Simulation summary

magnesium chromite (space group #227) (temperature: 300) was studied in r²SCAN, where its fractional four-phonon contribution to the inverse lifetime of heat-carrying phonons at 300 K from Boltzmann transport theory at the r2SCAN level equals 4.6 % and its Λ50 at 300 K (phonon BTE, r2SCAN) equals 224.2 nm.